DFT results

Crystal  Case  Functional  Remark  Result
slab model of the orthorhombic Pca21 HfO2 (101) surface (free-standing, 8 cation layers)  polar axis c, with 1 NH3 taken up on each face per 36 Å² cell  r2SCAN+rVV10  not checked against measurements; includes the effect of the field from its faces' net charge; the bare film is only metastable; it may have no barrier to the lower form; only metastable  [E(slab + n NH3) − E(bare slab) − n E(NH3)]/n -1.894 eV
a free-standing (110) film of 6 cation layers cut from tetragonal (P42/nmc) ZrO2  indexed on a 3.6 × 3.6 × 5.2 Å cell, with 1 HF taken up on each face per 26 Å² cell  HSE06 on r2SCAN+rVV10 geometries  not checked against measurements; the bare film is only metastable; it may have no barrier to the lower form; only metastable  [E(slab + n HF) − E(bare slab) − n E(HF)]/n -2.136 eV
a free-standing (011) film of 8 cation layers cut from polar orthorhombic (Pca21) Hf0.5Zr0.5O2  polar axis c, Hf and Zr in alternate planes, with 2 × (F⁻ added on the positive face and O replaced by F on the negative face) per 37 Å² cell  HSE06 on r2SCAN+rVV10 geometries  not checked against measurements; includes the effect of the field from its faces' net charge; the bare film is only metastable; it may have no barrier to the lower form; only metastable  per-pair energy of placing charges on the bare film's surfaces by reaction with HF and elimination of H2O (negative means energetically favourable) -2.229 eV